DFT results

## ZrAgCuAl (space group P4mm)
GGA-PBE results
DOS within ~0.2 eV of EF: 0.643 states/eV per atom
average band velocity magnitude at EF: 4.370 10⁵ m/s